Computed values

At the DFT (LDA) level, a (001)-oriented film of Fe3Pt2 (about 9 Å thick ({100} on the underlying cubic axes), with Ru for the outermost Fe) shows a WF of 5.59 eV.
At the r2SCAN+SOC level, the (110) surface of IrGaGe2 in Cmcm (10.7 Å film) shows a WF of 4.55 eV.
At the r2SCAN+SOC level, the (010) surface of NbW3Mo8 in Cmmm (14.1 Å film) shows a WF of 4.06 eV.
According to DFT-r2SCAN, BaSrRu2O6(100) in I-42m (8.3 Å film) has a WF of 4.38 eV.
At the HISS level, SrZnGa2Sn(100) in Imm2 (6.7 Å film) shows a WF of 4.13 eV.
According to optB88-vdW, HfIrGe(10-10) in P63mc (11.0 Å film) (remark: doubtful: the cells may differ in a second way, such as a distortion that only some of them made, so their differences needn't come from the stated change) has a WF of 4.61 eV.
At the HSEsol level, ZrPd4Al3(10-10) in R-3m (3.8 Å film) shows a WF of 3.86 eV.
According to DFT-HSE06, NbNiCuAl(110) in F-43m (4.2 Å film) has a WF of 4.27 eV.
At the DFT-HSE06 level, Ag5Sn(010) in Cmmm (18.1 Å film) (remark: doubtful) shows a WF of 4.01 eV.
According to DFT-PBEsol, Au5Zn2(100) in C2/c (12.7 Å film) has a WF of 4.88 eV.
According to DFT-PBEsol, Fe6Co(110) in I4/mmm (9.9 Å film) has a WF of 4.96 eV.
At the DFT-r2SCAN level, Ir3RhCo4(11-20) in R3m (6.6 Å film) shows a WF of 4.55 eV.
At the HSE12s level, a (100)-oriented film of SrRhZn (about 9 Å thick (on the ordered crystal's own axes)) shows a WF of 2.95 eV.
According to DFT-HSE06, a (0001)-oriented film of lithium metal (about 15 Å thick, with Mg for the outermost Li) (remark: doubtful) has a WF of 3.87 eV.
According to MS0, BaSr(10-10) in P-3m1 (7.4 Å film) has a WF of 2.36 eV.
According to DFT-PBEsol, a (100)-oriented film of Y2NBi (about 11 Å thick (on the ordered crystal's own axes), with Al for the outermost Y) has a WF of 3.76 eV.
According to vdW-DF, the (101) surface of Ca5Zn4Ga in P4/mmm (3.5 Å film) has a WF of 1.94 eV.
According to rVV10, MgLa2Co2(101) in P4/mbm (8.7 Å film) has a WF of 2.75 eV.
At the r2SCAN+D3(BJ) level, a 2D form of HfZrTa2Se8 in C2/m (2 layers) shows a WF of 5.00 eV.
At the DFT-HSE06 level, CoPdCuSn(11-20) in P3m1 (5.8 Å film) shows a WF of 4.36 eV.
According to r2SCAN+SOC, HfTa4Si3(101) in I4/mcm (11.3 Å film) has a WF of 4.10 eV.
According to r2SCAN+rVV10, NiAu4Cu5(110) in P4/mmm (8.2 Å film) has a WF of 5.00 eV.
According to DFT-r2SCAN, the (110) surface of Ta3Mo in Fm-3m (9.2 Å film) has a WF of 4.74 eV.
According to DFT-r2SCAN, a (100)-oriented film of WIr3 (about 9 Å thick ({0001} on the underlying hexagonal axes), with Ni for the outermost Ir) has a WF of 4.92 eV.